Computed values

## bare Al(111), ordered monolayer of the carboxylic acid C13H23F3O2 (R-COOH → RCOO* + ½ H2, R = 12,12,12-trifluorododecyl), 3.63 molecules per nm², 1 per cell
optB88-vdW on rev-vdW-DF2 geometries results
remark: not checked against measurements; a thicker slab binds a little more weakly
monolayer formation energy per molecule from the uncoated substrate and the vapor (negative values favorable): -3.32 eV

## bare Pt(111), ordered monolayer of the phosphonic acid C6H7O3P (R-PO(OH)2 → RPO3H* + ½ H2, R = phenyl), 4.28 molecules per nm², 2 per cell
rev-vdW-DF2 results
remark: not checked against measurements
monolayer formation energy per molecule from the uncoated substrate and the vapor (negative values favorable): -1.13 eV
energy change per unit area on reaction of the gas with the uncoated surface (negative if energy is released): -4.8 eV/nm²
work function of the bare surface: 5.99 eV

## clean Au(111), ordered monolayer of the phosphonic acid C7H9O3P (R-PO(OH)2 → RPO3H* + ½ H2, R = benzyl), surface density 3.43 molecules per nm², 1 in each cell
rev-vdW-DF2 results
remark: not checked against measurements; without the herringbone reconstruction
monolayer formation energy per molecule from the uncoated substrate and the vapor (negative values favorable): -0.82 eV
energy change per unit area on reaction of the gas with the uncoated surface (negative if energy is released): -2.8 eV/nm²
work function of the bare surface: 5.46 eV

## pristine (110) face of RuO2, ordered monolayer of the phosphonic acid C8H19O3P (R-PO(OH)2 → RPO3H* + H*, R = octyl, H* on a surface anion), surface density 3.4 molecules per nm², 2 in each cell
BEEF-vdW on rev-vdW-DF2 geometries results
remark: not checked against measurements; r2SCAN+rVV10's magnetism here may be an artefact; without spin, though the layer may be magnetic
monolayer formation energy per molecule from the uncoated substrate and the vapor (negative values favorable): -2.85 eV